With r²SCAN, we obtain for Mg8Ag2Al [Imm2] an imaginary part of the dielectric constant due to interband transitions at 0.5 eV of 130, an imaginary part of the dielectric constant due to interband transitions at 0.75 eV of 57, an imaginary part of the dielectric constant due to interband transitions at 1 eV of 49, an imaginary part of the dielectric constant due to interband transitions at 1.25 eV of 58, an imaginary part of the dielectric constant due to interband transitions at 1.5 eV of 50 and an imaginary part of the dielectric constant due to interband transitions at 2 eV of 20.